We ran r2SCAN+rVV10 on the (-111) surface of monoclinic ZrO₂, bare at first, after ligand exchange of 5.3 O per nm² at a ratio of 2 Br per O (simulation cell with a 1.33 nm² cross-section parallel to the surface) (remark: a rebuilt layer, which a real surface needn't reach) and found that its number of broken back bonds in the cell is 3.
When interstitial H in amorphous In-Ga-Zn oxide (In:Ga:Zn = 1:1:4) (156-atom sample no. 6, Fermi level at the conduction band minimum, against ½H2) is calculated with r²SCAN (remark: a learned potential made the glass; not checked against measurements; the trap may ionise in a larger cell), the formation energy at the most stable site (charge -1, as a hydroxyl beside two trapped electrons) is 0.60 eV.
When the gas-phase dissociative electron attachment e⁻ + MgCpBr → MgBr⁻ + Cp is calculated with ωB97M-V//ωB97X-D3(BJ) (remark: not checked against measurements), the thermochemical threshold energy at 0 K is 1.92 eV.
When the complex formed by a substitutional Mg impurity at the Si site and a missing O atom in quartz (SiO₂) (space group P3₂21, trigonal) (charge +1, spin 1/2, about C1 symmetry, nucleus: Mg with 3 O at 1.80 to 1.96 Å, part of the defect, 1.96 Å from the atom with the most spin) is calculated with HSE (remark: HSE06, which gave the structure, may spread the hole too far; the isotropic part lacks core polarization), the isotropic ²⁵Mg hyperfine coupling a is 3.50 MHz and the axial ²⁵Mg hyperfine coupling b (A∥ = a + 2b) is -0.30 MHz.
We ran DD-r2SCAN on a vacancy of O in bixbyite In2O3 (space group Ia-3) (net spin 0 μB at charge +2 and 1 μB at charge +1) (remark: from an extrapolated curve; such values missed their lab check) and found that its relaxation energy (charge +1, from the geometry of charge +2) is 0.63 eV and its Huang Rhys factor (charge +1, from the geometry of charge +2) is 24.
We ran HSE on an interstitial B atom in Si (lowest-energy structure on the migration pathway) (remark: a rival form or path lies close; the same calculation in r2SCAN missed its lab check) and found that its relaxation volume (charge +1, Fermi level at the valence band top) is -3.2 Å³ and its relaxation volume (charge +1, Fermi level at the conduction band bottom) is -6.1 Å³.
We ran RPBE//rev-vdW-DF2 on the reaction CoCp(CO)2* → Co(cyclo[CCHCHCHCH])(CO)2* + H* on Al/Co-terminated CoAl(110) (remark: this method puts whole depositions too far uphill; the program warned about an electronic state) and found that its reaction energy (each species adsorbed separately) is -0.07 eV.
We ran GGA-PBEsol on the loosely packed step along the [11-2] direction on the (111) facet of CoSi₂ (fluorite-type, no reconstruction, one-trilayer-high step from the (132) vicinal surface, 7.5 Å wide terraces with full Si-Co-Si termination, edge termination ranked third in stability by PBEsol at the midpoint of the chemical potential range, minimum coordination number 4 (on Co), Si-deficient by 1 atom per period with respect to the crystal and its terraces) and found that its lowering of the step energy by relaxation (per period) is 163 meV, its number of missing neighbours per period (within 2.76 Å, beyond the terraces') is 4, its step period is 6.51 Å and its step height is 3.07 Å.
When the reaction [In(H₂O)₆]³⁺ + C₃H₁₀N₂ ⇌ [In(C₃H₁₁N₂)(OH)(H₂O)₄]³⁺ + H₂O in aqueous solution (ligand, in any protonation state: 1,3-diaminopropane) is calculated with ωB97M-V/SMD//B3LYP-D4 with 12 explicit outer waters plus a DLPNO-CCSD(T) correction found without them (remark: the same calculation in ωB97M-V/SMD missed its lab check; the method's mean absolute error on like measurements is 2.3 log units), the log10 of the binding constant at 25 °C is 12.8.
When the first transition state in the aqueous cleavage of the Ge-O bond of Ge(OH)3-OSiH3 (a cluster model of SiGe's oxide) by water (3 further explicit waters, in pure water, associative path; at this point: Ge-O forms) is calculated with B3LYP-D4/C-PCM, the Ge-O distance (bond to the leaving group) is 1.770 Å, the magnitude of the imaginary frequency is 39 cm-1, the Ge-O distance (forming bond) is 2.746 Å and the angle between the forming bond and the bond to the leaving group is 176 degrees.
When As on Sn's site in rutile SnO2 (space group P42/mnm) (charge +1) is calculated with r²SCAN, the on-site force constant of As (softest direction) is 22.7 eV/Å², the on-site force constant of As (intermediate direction) is 24.7 eV/Å² and the on-site force constant of As (stiffest direction) is 32.8 eV/Å².
We ran r2SCAN with a full core hole on the O atom (of those within 4 Å) whose 1s level changes most at an O vacancy (charge +2) in a-InGaZnO₄ (remark: such values missed their lab check; a learned potential made the glass; some sites include a lasting rearrangement of the glass) and found that its centroid of the O K-edge absorption (over 528 to 548 eV, with 1 eV broadening, calibrated to ZnO's measured peak, mean over the 4 sites where it's bonded to 2 In and 1 Ga) is 538.23 eV, its centroid of the O K-edge absorption (over 528 to 548 eV, with 1 eV broadening, calibrated to ZnO's measured peak, mean over the 9 sites where it's bonded to 2 In, 1 Ga and 1 Zn) is 538.48 eV, its centroid of the O K-edge absorption (over 528 to 548 eV, with 1 eV broadening, calibrated to ZnO's measured peak, mean over the 6 sites where it's bonded to 3 In and 1 Ga) is 538.29 eV, its centroid of the O K-edge absorption (over 528 to 548 eV, with 1 eV broadening, calibrated to ZnO's measured peak, mean over the 4 sites where it's bonded to 3 In and 1 Zn) is 538.29 eV, its centroid of the O K-edge absorption (over 528 to 548 eV, with 1 eV broadening, calibrated to ZnO's measured peak, mean over the 6 sites where it's bonded to 1 In and 2 Ga) is 538.65 eV and its centroid of the O K-edge absorption (over 528 to 548 eV, with 1 eV broadening, calibrated to ZnO's measured peak, mean over the 6 sites where it's bonded to 1 In, 1 Ga and 1 Zn) is 538.52 eV.
When an O dangling bond (backed by one Si) with added H near the interface of SiO2 on Si(001) (model 4) (within non-crystalline SiO₂, 7.4 Å from interface no. 1) is calculated with HISS (remark: one site in one model; a lower structure may be missing; the same calculation in HSE06 missed its lab check), the binding energy (positive if bound) relative to a free H atom (charge 0 before and after) is 5.56 eV, the binding energy (positive if bound) relative to a free H atom (Fermi level at the VBM of Si) is 5.56 eV, the binding energy (positive if bound) relative to a free H atom (Fermi level at mid-gap of Si) is 5.16 eV and the binding energy (positive if bound) relative to a free H atom (Fermi level at the CBM of Si) is 4.46 eV.
We ran r2SCAN+rVV10 on TiO₂:Si (rutile, 1 Si_Ti in 8 f.u.) (P-1 film, (101) orientation, epitaxially clamped to IrO₂) (remark: not checked against measurements) and found that its computed band gap is 2.2 eV.
We ran LC-ωPBE-D3(BJ)/SMD//B3LYP-D4 on aqueous-phase silicon–nitrogen bond scission by HF with H₃O⁺ participation in silicon oxynitride modeled as the Si(OSiH₃)(NH₂)₂-NHSiH₃ cluster (3 additional explicit water molecules, 1 M preassociated etchant, associative pathway) (remark: this method missed its lab check) and found that its Gibbs energy of the fourth intermediate relative to the separated reactants (adduct, 25 °C) is -80.3 kJ/mol, its Gibbs energy of the fifth transition state relative to the separated reactants (2 H transfers, 25 °C) is -79.4 kJ/mol, its Gibbs energy of the fifth intermediate relative to the separated reactants (adduct, 25 °C) is -135.3 kJ/mol, its Gibbs energy of the sixth transition state relative to the separated reactants (Si-N breaks, 25 °C) is -105.1 kJ/mol and its Gibbs energy of the product complex relative to the separated reactants (25 °C) is -129.9 kJ/mol.
When an O atom (bonded to 1 In and 3 Zn; 3.01 Å from the defect) at interstitial H (charge -1; as a hydroxyl; nearest metals Zn at 2.3 Å, Zn at 2.4 Å, Zn at 2.8 Å, Zn at 2.8 Å and In at 2.8 Å) in In-Ga-Zn oxide (amorphous, 5:1:6 metal atomic ratio) is calculated with HSE06 on r2SCAN geometries (remark: such values missed their lab check; a learned potential made the glass; it may ionize in a larger cell; metals trap two of the electrons, and in HSE06 such forms are almost never as stable as charge +1; includes a lasting rearrangement of the glass; the sign means little, as η is near 1), the quadrupole coupling C_Q of ¹⁷O is -2.81 MHz.
When the gas-phase reaction Ru(C2H5)Cp(CO)2 + cyclo[OSiH2OSiH2OSiH2OSiH2] → Ru(OSiH2OSiH2OSiH2OSiH2CH2CH3)Cp(CO)2 (second reactant: a molecular model of a siloxane ring of four Si; surface modeled: silica) is calculated with transition-state theory with Eckart tunneling on r2SCAN-D4//ωB97X-D3(BJ) (remark: not checked against measurements; part of the path wasn't followed, so the barrier may be higher), the log10 of the rate constant in cm³ molecule⁻¹ s⁻¹ (100 °C, high-pressure limit) is -51.6, the log10 of the rate constant in cm³ molecule⁻¹ s⁻¹ (200 °C, high-pressure limit) is -44.2, the log10 of the rate constant in cm³ molecule⁻¹ s⁻¹ (300 °C, high-pressure limit) is -39.3 and the log10 of the rate constant in cm³ molecule⁻¹ s⁻¹ (400 °C, high-pressure limit) is -35.9.
We ran GGA-PBEsol on B3-type Al₀.₆₇Sc₀.₃₃N:Hf with cation-site occupancies of 6.25% Hf and 2.08% compensating vacancies (unstressed, disorder represented by a single Al₂₈Sc₁₆Hf₃N₄₈ quasirandom cell) (remark: not checked against measurements) and found that its energy relative to the wurtzite phase is 138.8 meV per formula unit.
When an O atom (bonded to 1 In and 3 Zn; 3.36 Å from the defect) at an O vacancy (charge +2; the missing O was bonded to 3 In and 2 Zn; nearest metals In at 2.5 Å, In at 2.5 Å, Zn at 2.5 Å, In at 2.6 Å and Zn at 2.7 Å) in amorphous indium-zinc oxide (1:5 In:Zn) is calculated with HSE06 on r2SCAN geometries (remark: such values missed their lab check; a learned potential made the glass; the sign means little, as η is near 1), the quadrupole coupling C_Q of ¹⁷O is 1.44 MHz.
When the reaction Ru(dmbd)(CO)3* → Ru(CH3C(CH)C(CH2)CH3)(CO)3* + H* on Ru(0001) precovered with 5.0 O per nm² (1.59 nm² cell, dmbd: 2,3-dimethylbutadiene) is calculated with rev-vdW-DF2, the C-H distance in the transition state (breaking bond) is 1.61 Å, the magnitude of the transition state's imaginary frequency (rigid slab) is 843 cm-1, the net Bader charge on the adsorbate in the transition state is -0.90 e and the zero-point correction to the forward barrier is -0.18 eV.
When MoF₆(g) + 3 H₂(g) → Mo(s) + 6 HF(g) is calculated with RPBE//rev-vdW-DF2 (remark: this method missed its lab check, putting depositions too far uphill), the electronic reaction energy is 1.14 eV, the reaction free energy with each gas at 1 bar (200 °C) is -0.07 eV, the reaction free energy with each gas at 1 bar (300 °C) is -0.39 eV and the reaction free energy with each gas at 1 bar (400 °C) is -0.71 eV.
When an In atom (bonded to 5 O; 3.21 Å from the defect) at an O vacancy holding two H (charge +2; as one H on metal and a hydroxyl; the missing O was bonded to 2 In, 1 Ga and 1 Zn; nearest metals In at 1.6 Å, Ga at 2.4 Å, In at 2.5 Å, Zn at 2.8 Å and In at 3.7 Å) in In-Ga-Zn oxide (amorphous, 4:1:1 metal atomic ratio) is calculated with r²SCAN (remark: such values missed their lab check, which had only other elements; a learned potential made the glass), the quadrupole coupling C_Q of ¹¹⁵In is 286 MHz and the field-gradient asymmetry η is 0.07.
We ran r2SCAN ΔSCF on r2SCAN+rVV10 geometries on a surface Ni atom (bonded to 5 Si, and to Ga of the adsorbate; 0.1 Å below the adsorbate-free surface's top heavy atom) beside reacted GaEt3 (split into C2H5Ga (on Ni) and 2 × C2H5 (on Si)) on bare NiSi (010) substrate (Pnma axes, b < a, c) (coverage = 0.89/nm2) (remark: its lab check passed, but had no case like this; the thin slab distorts; the surface is metastable, as it has a lower form; its calibration, in a metal, may not carry over; other products may be lower) and found that its core-level Ni 2p3/2 binding energy (from the Fermi level, calibrated to one measured line) is 853.27 eV.
We ran LAK on r2SCAN geometries on an O atom (bonded to 2 In and 1 Ga; 2.53 Å from the defect) at interstitial H (charge -1; as a hydroxyl; nearest metals In at 2.6 Å, In at 2.6 Å, In at 3.2 Å, Ga at 3.2 Å and In at 3.3 Å) in amorphous indium-gallium oxide (3:1 In:Ga) (remark: such values missed their lab check; a learned potential made the glass; it may ionize in a larger cell; metals trap two of the electrons, and in HSE06 such forms are almost never as stable as charge +1; the sign means little, as η is near 1) and found that its quadrupole coupling C_Q of ¹⁷O is 3.96 MHz.
When solid Cu(C10H19N2)2 (C10H19N2 has SMILES C[N-]C(C)=CC(C)=NCC(C)C) (molecular crystal in the C2/c structure, primitive cell of 2 formula units) is calculated with PBE0-D4//rev-vdW-DF2 (remark: the same calculation in rev-vdW-DF2 missed its lab check on differences between like compounds), the static sublimation energy (no vibrations) is 114.8 kJ/mol, the sublimation enthalpy at 298 K (estimated as the static energy minus 2RT) is 109.8 kJ/mol and the D4 dispersion part of the static sublimation energy is 133.7 kJ/mol.
We ran rev-vdW-DF2//r2SCAN+rVV10 on the reaction O-H* + HfCp(NMe2)3 → O-Hf(NMe2)3* + CpH (HfCp(NMe2)3 = (cyclopentadienyl)tris(dimethylamido)hafnium) on amorphous HfO₂ surface with an OH density of 6.7 nm⁻² (cell footprint 1.19 nm²) (remark: r2SCAN+rVV10 missed its lab check on barriers; a higher saddle may lie on the way; crowded by its periodic images; one patch of a glass that a learned potential made; other bonds change too) and found that its transition-state energy (relative to the separated reactants) is -0.42 eV.
We ran RPBE on rescaled rev-vdW-DF2 geometries on N in place of one Si atom 1.5 Å below the Si-terminated IrSi(011) surface (axes b < a < c, N relaxes off the site) (remark: the same calculation in rev-vdW-DF2 missed its lab check on pure metals) and found that its substitution energy (N taken from gaseous NH3 minus 3/2 H2, Si returned to solid Si) is 4.67 eV and its segregation energy (from the like site 4.5 Å deep, negative if this site is favored) is -0.82 eV.
When Hf-alloyed RP Sr₃Ti₂O₇ (2 Ti → Hf per 2 f.u.) (lowest arrangement found, stress-free, space group Cc) is calculated with LDA (remark: not checked against measurements), the computed band gap is 2.2 eV.
When gaseous InEtCl⁻ (singlet, anion of: chloro(ethyl)indium) is calculated with ωB97X-D3(BJ), the Hirshfeld charge on the In atom is -0.06 e, the Hirshfeld charge on the ethyl ligand is -0.43 e and the Hirshfeld charge on the Cl atom is -0.51 e.
We ran rev-vdW-DF2 on r2SCAN+rVV10 geometries on one Sc atom on a substrate-free 1H-WS₂ single layer with an isolated S vacancy in the upper atomic plane of S (remark: not checked against measurements) and found that its barrier to pass through the sheet from where it lands (from above) is 6.35 eV and its barrier to pass through the sheet from where it lands (from below) is 4.03 eV.
We ran PBEsol on r2SCAN+rVV10 geometries on rutile-type TiO₂ ((100) film strained 50% of the way to the lattice of RhO2, space group Pnn2, the ideal rutile cell's axes) (remark: this method missed its lab check) and found that its optical permittivity along a is 7.62, its optical permittivity along b is 7.55 and its optical permittivity along c is 8.76.
When the Σ3 [1-10] asymmetric tilt grain boundary with boundary planes (110) and (114) in bcc Nb is calculated with RPBE (remark: not checked against measurements), the work of separation is 3.14 J/m².